First-principles data

With DFT-PBEsol, we obtain for MnWB (P4/mbm) a lowest Γ-point phonon frequency excluding acoustic modes (imaginary reported as negative) of 136.5 cm-1. With DFT-r2SCAN, we obtain for CoMn<sub>2</sub>TiO<sub>6</sub> (R3) a lowest Γ-point phonon frequency excluding acoustic modes (imaginary reported as negative) of 165.4 cm-1. With DFT-HSE06, we obtain for LaMg<sub>5</sub> (F-43m) a lowest Γ-point phonon frequency excluding acoustic modes (imaginary reported as negative) of 119.1 cm-1. Calculations on Cd<sub>3</sub>Zn<sub>2</sub>Te<sub>5</sub> (I-4m2) with Stillinger-Weber (force field) yield a lowest Γ-point phonon frequency excluding acoustic modes (imaginary reported as negative) of 37.10 cm-1. Calculations on La<sub>2</sub>RhCd<sub>4</sub>Ge<sub>2</sub> (I4/mmm) with MACE-MPA-0 (machine-learned potential) yield a lowest Γ-point phonon frequency excluding acoustic modes (imaginary reported as negative) of 42.96 cm-1. With DFT-r2SCAN, we obtain for cubic LaTiO3 (Pm-3m) a lowest Γ-point phonon frequency excluding acoustic modes (imaginary reported as negative) of 73.87 cm-1. Measurements on unstrained KBr (NaCl structure, Fm-3m) find an electronic permittivity of 2.33 (square of refractive index). Measurements on unstrained KBr (cubic, Fm-3m) find a refractive index of 1.559 (at 589 nm, 298 K). Calculations on rock-salt potassium bromide (Fm-3m) (+3% strain applied along the [111] axis) with DFT-PBEsol yield a lowest Γ-point phonon frequency excluding acoustic modes (imaginary reported as negative) of 108.6 cm-1, a mean electronic dielectric constant ε<sub>∞</sub> of 2.605, an orientationally averaged refractive index in the long-wavelength limit of 1.614 and a signed birefringence (n<sub>ε</sub> − n<sub>ω</sub>) of 0.004. With PET-OMat-S (machine-learned potential), we obtain for CdAlSbSe (R3m) a lowest Γ-point phonon frequency excluding acoustic modes (imaginary reported as negative) of 40.48 cm-1. Calculations on TiSiC<sub>2</sub> (P6<sub>3</sub>mc) (shear strain of +3.6% between the [0001] and [11-20] directions) with DFT-PBEsol yield a lowest Γ-point phonon frequency excluding acoustic modes (imaginary reported as negative) of 100.0 cm-1. Calculations on C<sub>4</sub>H<sub>12</sub>F<sub>4</sub>O<sub>2</sub>S<sub>2</sub>Sn<sub>2</sub> (P-1) (under 6 GPa) with rVV10 yield a lowest Γ-point phonon frequency excluding acoustic modes (imaginary reported as negative) of 70.91 cm-1. Calculations on Ni<sub>2</sub>Ir<sub>4</sub>GaAl (P4/mmm) with MACE-MPA-0 (machine-learned potential) yield a lowest Γ-point phonon frequency excluding acoustic modes (imaginary reported as negative) of 27.49 cm-1. Calculations on C<sub>6</sub>H<sub>16</sub>Cu<sub>2</sub>N<sub>2</sub>O<sub>12</sub> (P-1) (under 1.5 GPa) with HSE06+D3(BJ) yield a lowest Γ-point phonon frequency excluding acoustic modes (imaginary reported as negative) of 53.61 cm-1. Calculations on TmCd<sub>3</sub> (Pm-3m) with SevenNet-l3i5 (machine-learned potential) yield a lowest Γ-point phonon frequency excluding acoustic modes (imaginary reported as negative) of 63.20 cm-1. With SevenNet-l3i5 (machine-learned potential), we obtain for Zr<sub>4</sub>C<sub>2</sub>SbS (P-6m2) a lowest Γ-point phonon frequency excluding acoustic modes (imaginary reported as negative) of 67.34 cm-1. With SevenNet-0 (machine-learned potential), we obtain for strontium plumbate (SrPbO<sub>3</sub>) (I4/mcm) a lowest Γ-point phonon frequency excluding acoustic modes (imaginary reported as negative) of -124.4 cm-1. With GFN1-xTB (tight binding), we obtain for InB4P2As3 (Imm2) (remark: doubtful: it relaxed to a cell whose proportions differ from the given one's by over 8%) a lowest Γ-point phonon frequency excluding acoustic modes (imaginary reported as negative) of 34.99 cm-1. With rev-vdW-DF2, we obtain for chlorine (Cl) (Cmce) (under 6 GPa) a lowest Γ-point phonon frequency excluding acoustic modes (imaginary reported as negative) of 64.96 cm-1. Calculations on TaNbWMo (F-43m) with DFT-HSE06 yield a lowest Γ-point phonon frequency excluding acoustic modes (imaginary reported as negative) of 181.6 cm-1. Calculations on Ti<sub>6</sub>PdPt (Pm-3) with EAM (force field) yield a lowest Γ-point phonon frequency excluding acoustic modes (imaginary reported as negative) of 76.14 cm-1. Calculations on MgHgSn<sub>2</sub>As<sub>4</sub> (I-4) with WC yield a lowest Γ-point phonon frequency excluding acoustic modes (imaginary reported as negative) of 35.05 cm-1. With PET-OMat-S (machine-learned potential), we obtain for Mn<sub>3</sub>Fe<sub>6</sub>Ni<sub>4</sub>Pd<sub>2</sub> (P-1) a lowest Γ-point phonon frequency excluding acoustic modes (imaginary reported as negative) of 67.96 cm-1. With DFT-PBEsol, we obtain for CaTlO3 (Pm-3m) a lowest Γ-point phonon frequency excluding acoustic modes (imaginary reported as negative) of -172.4 cm-1. Calculations on Ba<sub>2</sub>GaO<sub>3</sub>Br (P4/nmm) with MACE-MPA-0 (machine-learned potential) yield a lowest Γ-point phonon frequency excluding acoustic modes (imaginary reported as negative) of 29.03 cm-1. Calculations on CaH<sub>4</sub>O<sub>2</sub>Br<sub>2</sub> (C2/m) with SG4 yield a lowest Γ-point phonon frequency excluding acoustic modes (imaginary reported as negative) of 34.31 cm-1.